Compound, Symmetry, Case, Theory, Remark, Result
Ni2Al2Se5 (nickel aluminum selenide), "P-3m1, no. 164", -, rVV10, not the ground state; doubtful, C33 62.82 GPa; C44 10.69 GPa; Voigt-Reuss-Hill Poisson ratio ν_VRH 0.300
ordered AgZnAl0.25Ga0.75Te3, "P1, no. 1", -, HSE06, -, average bond length from Al to its 4 closest atoms 2.642 Å
AuCsSe2S, "C2/c, no. 15", "neutral selenium vacancy defect, 30-atom supercell, elemental reference states", HSE06, -, energy of formation 0.26 eV
intermetallic Ru3CoNi2Al6, "Amm2, no. 38", "silver substitutional on ruthenium (next to 8 Al, 2 Co, 1 Ni and 3 Ru), substituted fraction x = 1/6", r2SCAN+SOC, -, electronic density of states near the Fermi level (within about 0.4 eV) 0.349 states/eV per atom